Computed values

an O vacancy in amorphous In-Ga-Zn oxide (In:Ga:Zn = 5:1:3), mean over 5 sites with 3 In + 1 Zn around the O site, Fermi level at the conduction band minimum, against ½O2 / HSE06 (remark: a learned potential made the glass; not checked against measurements; some of its traps are shallow in r2SCAN, and may ionise in a larger cell) / formation energy at charge 0: 3.23 eV
Co(0001) under 3% of biaxial tension / RPBE / Co d-band center relative to E_F, topmost layer: -1.32 eV
AlMe3 adsorbed on Si(111), with one H on each top Si atom, coverage 0.87 per nm², intact / ωB97M-V//r2SCAN+rVV10 (remark: not checked against measurements) / adsorption energy relative to half a TMA dimer in the gas phase: 0.04 eV
wurtzite GaN doped with 33.3% In on the cation sites, (0001) film, biaxial strain ε = 0%, one quasi-random cation arrangement in a Ga32In16N48 cell / r²SCAN (remark: not checked against measurements) / piezoelectrically stiffened longitudinal sound velocity along the c axis: 7.16 km/s
the reaction CH3NC(CH3)NCH* → CH3NC(CH3)NC* + H* on Rh(111) / RPBE//rev-vdW-DF2 (remark: no saddle, as the path falls straight to the products) / E_max(proposed path) − E(adsorbed reactant): 0.43 eV
an isolated pair of neutral O and Ne atoms, lowest electronic state found, classical scattering by the repulsive part of the potential, by centre-of-mass energy / scalar-relativistic PBE0 (remark: not checked against measurements) / momentum-transfer cross section at 100 eV: 1.48 Å² / momentum-transfer cross section at 300 eV: 0.814 Å² / momentum-transfer cross section at 1000 eV: 0.353 Å² / momentum-transfer cross section at 3000 eV: 0.127 Å²
a-InGaZnO4 at a low density of 5.53 g/cm³, Zn atom (bonded to 4 O at 1.88 to 2.16 Å), sample 1, generated by quenching, no defect introduced / LAK on r2SCAN geometries (remark: such values missed their lab check; a learned potential made the glass; the sign means little, as η is near 1) / zinc-67 quadrupolar coupling C_Q: -26.1 MHz
O vacancy in a sandwich of amorphous ZrO2 between TiN(001) electrodes, d = 2.3 Å from the electrode's outermost plane, interface 2, 1 Ti + 3 Zr coordination, 8.6×10¹³ cm^-2 / PBEsol (remark: one site in one model; the defect moves or rebonds away from this site; another form of the defect shifts it differently; includes a wider rearrangement of the stack; the oxide holds a little charge at the Fermi level; only its sign was checked against measurements) / electron Schottky barrier shift (positive if the effective work function rises): -0.26 eV
gas-phase reaction Zn(nPr)Cl → ZnCl + nPr / PBE0-D3(BJ) / Zn-C bond length to the leaving ligand in the reactant: 1.927 Å / total Wiberg-Mayer bond order to the leaving ligand: 0.65 / compliance-based force constant of the bond that breaks: 225 N/m / total Bader charge of the departing ligand in the reactant complex: -0.30 e / D_e (frozen fragment geometries): 326 kJ/mol
tetragonal Nb4N3 in I4/mmm, Co atom occupying a Nb lattice site (CoNb), energetically preferred inequivalent site, rich-limit μ set by the bulk elements or by vacancies forming spontaneously, secondary compounds excluded / PBEsol on r2SCAN geometries (remark: not checked against measurements) / solution energy of Co under Nb-rich conditions, relative to bulk Co: 2.79 eV / solution energy of Co under N-rich conditions, relative to bulk Co: 0.75 eV
monoclinic (P21/c) HfO2 with Ti on 9.38% of the cation sites, stress-free, one quasi-random Hf29Ti3O64 cell / LDA (remark: not checked against measurements) / pseudocubic short-axis length: 5.021 Å / intermediate edge length of the pseudocubic cell: 5.116 Å / longest cell edge in the pseudocubic setting: 5.198 Å
solid Al2(C7H16NO2)2(Me)4 (C7H16NO2 has SMILES COCCNCC(C)(C)[O-]), P-1 molecular crystal with 2 formula units in the primitive unit cell / rev-vdW-DF2 / shortest non-bonded Al...C distance between molecules: 4.39 Å
W(100) with one W atom 1.5 Å below the surface replaced by B, relaxed B position: off-site / RPBE on rescaled rev-vdW-DF2 geometries (remark: the same calculation in rev-vdW-DF2 missed its lab check on pure metals) / reaction energy of B-for-W substitution by BH3 gas, with 3/2 H2(g) and solid W as by-products: -0.28 eV / impurity segregation energy, E(this site) − E(same site type 4.6 Å deep): -2.39 eV
yttrium-doped tetragonal ZrO2 (space group P42/nmc) with Y on 6.25% of its cation sites and compensating vacancies on 1.56% of its O sites, +2% biaxial strain relative to the polar phase's (001) plane, lowest-energy orientation for this phase, one Zr30Y2O63 SQS cell / PBEsol (remark: the same calculation in r2SCAN+rVV10 missed its lab check; the tetragonal cell is distorted, and is tetragonal only on average) / ΔE relative to the polar Pca2_1 film: 4.6 meV per formula unit
gas-phase formation of SiH3I and AlH2I from SiH2I2 and AlH3 via ligand exchange / ωB97M-V//ωB97X-D3(BJ) / ratio of the Eckart tunneling-corrected to the uncorrected rate constant for the highest TS at 100 °C: 1 / ratio of the Eckart tunneling-corrected to the uncorrected rate constant for the highest TS at 200 °C: 1 / ratio of the Eckart tunneling-corrected to the uncorrected rate constant for the highest TS at 300 °C: 1 / ratio of the Eckart tunneling-corrected to the uncorrected rate constant for the highest TS at 400 °C: 1
the gas-phase dissociative electron attachment e⁻ + BHCl2 → BCl2⁻ + H / PBE0-D3(BJ)//ωB97X-D3(BJ) (remark: not checked against measurements) / reaction threshold energy from thermochemistry at 0 K: 3.11 eV
a 6-atom Bi cluster on Ti(0001), lowest form found, unreacted with the surface / RPBE (remark: the same calculation in r2SCAN+rVV10 missed its lab check; a larger cell may hold a lower, longer shape; the slab's magnetism may be an artefact) / −E_form per atom of the adsorbed cluster, relative to isolated adatoms (positive = stable): -0.03 eV / E_detach (one atom to an isolated adatom): -0.07 eV / cluster binding energy per atom with respect to atoms in vacuum (> 0 if bound): 3.57 eV / fragmentation energy into adsorbed clusters of 4 and 2 atoms: -0.22 eV / fragmentation energy into adsorbed clusters of 3 and 3 atoms: -0.39 eV
amorphous AlOF, reaction Al* + 3 F* + 2 C2H6(g) → Al vacancy + AlF(C2H5)2(g) + 2 HF(g) at a top Al atom (originally bonded to 4 F and 2 O), in a rebuilt form of the surface, 1.39 nm² cell / rev-vdW-DF2//r2SCAN+rVV10 (remark: r2SCAN+rVV10 missed its lab check on which materials etch; one site of one small amorphous model) / overall energy of reaction per atom etched: 8.48 eV
gaseous NbF3, name: niobium trifluoride / r2SCAN-D4//ωB97X-D3(BJ) (remark: the singlet is spin-contaminated, so the true gap may differ much; a ground state's spin is unsure) / ΔE_elec(singlet − triplet): 0.11 eV
dissociation of CF3CHFCF3 into CF3CHFCF2 and F in the gas phase, parent molecule: 1,1,1,2,3,3,3-heptafluoropropane / PBE0-D3(BJ)//ωB97X-D3(BJ) (remark: not checked against measurements) / bond cleavage energy at 0 K: 5.12 eV
the aqueous cleavage of the Si-O bond of Si(OH)3-OSiH3 (a cluster model of SiO2) by HO2⁻ (keeping its O-O bond), 3 further explicit waters, etchant at 1 mol/L, associative path / ωB97M-V/SMD//B3LYP-D4 (remark: this method missed its lab check) / relative electronic energy of the pre-reactive complex (separated reactants set to zero): -82.6 kJ/mol / electronic energy change from the separated reactants to the first transition state (forming the Si-O bond): -52.3 kJ/mol / electronic energy of the intermediate adduct with respect to the isolated reactants: -73.0 kJ/mol / TS2 electronic energy (Si-O bond breaks, vs. free reactants): -23.8 kJ/mol / electronic energy of the product complex relative to the isolated reactants: -61.3 kJ/mol
OH-terminated a-WO3 (4.1 OH/nm²) as a model for tungsten native oxide, MoO2Cl2 adsorbed on a full inhibitor layer of acetic acid (bound by AcOH + OH* → C2H3O2* + H2O; 3.4 per nm²), less one molecule per cell,, slab cell with a surface area of 1.46 nm² / ωB97M-V//r2SCAN+rVV10 (remark: not checked against measurements; one patch of a glass that a learned potential made) / ΔE_ads for the molecularly adsorbed state (negative = stable): -0.85 eV
MoOCl3 + SiHCl3 → MoO(SiCl3)Cl2 + HCl (silylation, gas phase) / CCSD(T)//ωB97X-D3(BJ) (remark: not checked against measurements) / enthalpy of reaction at 298 K: 54.8 kJ/mol
substitutional Nd_Hf defect at the (010) 180° domain wall of Pca2_1 Hf0.5Zr0.5O2, with tetragonal displacements inverted across the wall and no slip of the polar layers, giving local Pbca order, alternating cation planes normal to c, charge state -1, defect occupying (0, 0, 0) in reduced coordinates of the nonpolar parent, 53 Å² of wall per defect / r2SCAN on r2SCAN+rVV10 geometries (remark: not checked against measurements; uncorrected for its images' field, which can attract the wall) / defect–wall interaction energy, with attraction counted as positive: 0.067 eV / absolute energy difference between the two domains: 0.000 eV
amorphous Al2O3 on monolayer MoS2, O dangling bond (backed by one Al) (charge -1; 1.3 Å into the amorphous Al2O3 from the interface; nearest its centre are O at 0.0 Å, Al at 1.7 Å and Al at 1.9 Å) in a stack / PBEsol on HSE06+D3(BJ) geometries (remark: atoms' shifts narrowly missed their lab check; one small model of the interface) / defect-induced initial-state O 1s core-level shift for one atom 3.6 Å from the defect center: -0.38 eV / defect-induced initial-state Al 2p core-level shift for one atom 3.6 Å from the defect center: -0.52 eV
B-substituted Al0.67Sc0.33N in the rocksalt structure (B cation-site fraction 8.33%), fully relaxed, single Al28Sc16B4N48 SQS / LDA (remark: not checked against measurements) / unit-cell dimension a: 4.189 Å
gaseous WH2Cl3, name: trichlorodihydridotungsten / ωB97M-V//ωB97X-D3(BJ) (remark: a structure keeps a stray imaginary mode) / W 5d contribution to the orbital from which the electron is removed in vertical ionisation: 73 % / Cl 3p contribution to the orbital from which the electron is removed in vertical ionisation: 24 % / r_rms of the orbital vacated on vertical ionisation: 1.6 Å
gaseous CBr2, name: dibromomethylene / ωB97M-V//ωB97X-D3(BJ) / Br 4p contribution to the orbital from which the electron is removed in vertical ionisation: 42 % / C 2p contribution to the orbital from which the electron is removed in vertical ionisation: 35 % / C 2s contribution to the orbital from which the electron is removed in vertical ionisation: 20 % / r_rms of the orbital vacated on vertical ionisation: 1.7 Å
wurtzite ZnO in P63mc, Mg on Zn's site next to interstitial H, charge +1, Cs symmetry, local vibrational mode: the highest of 7 found about its light atoms, mainly a stretch of O-H / PBEsol at r2SCAN's lattice / harmonic vibrational wavenumber: 3534 cm-1
an isolated pair of neutral Sc and Kr atoms, lowest electronic state found, head-on collision, by centre-of-mass energy / scalar-relativistic ωB97M-V (remark: not checked against measurements) / minimum internuclear distance at a collision energy of 1000 eV: 0.550 Å / minimum internuclear distance at a collision energy of 3000 eV: 0.3803 Å
4H-SiC, Ni interstitial defect (Ni_i), 4H polytype, charge +2, spin 1, about C3v symmetry, nucleus: Si with 4 C at 1.85 to 1.94 Å and 1 Ni at 2.56 Å, 2.56 Å from the atom with the most spin, mean of 3 alike / DD-PBE0 on HSE06 geometries / local spin population from Voronoi analysis: 0.004 electrons
ring-opening reaction of cyclo[C(CHC)CHCHCHCH]* to adsorbed CHCHCHC(CH)CHC over Ru(0001) / harmonic transition-state theory on r2SCAN+rVV10//rev-vdW-DF2 (remark: the same calculation in rev-vdW-DF2 missed its lab check on barriers) / lg(k_fwd/s⁻¹) at 200 °C: 2.5 / lg(k_fwd/s⁻¹) at 300 °C: 4.3 / lg(k_fwd/s⁻¹) at 400 °C: 5.5 / log10 of the reverse rate coefficient in s⁻¹ at 300 °C: 5.7